Q: What does r²SCAN+rVV10 give for the reaction Ge-Se + H2 → Ge-H + H-Se of one molecule with one Ge-Se bond in GeSe₂ in non-crystalline form (in the reactant complex for cleavage of one typical Ge–Se bond (length 2.37 Å, Ge–Se–Ge angle 98°, Ge center bound to 4 Se, departing Se to 2 Ge)) (remark: a learned potential made the glass)?
A: The distance between the attacked Ge and the leaving Se is 2.38 Å, the d(Ge–H) between the attacked atom and the attacking atom from the molecule is 3.62 Å, the d(H_attacking–H_transferred) is 0.75 Å and the separation between the departing selenium and the hydrogen being transferred is 3.43 Å.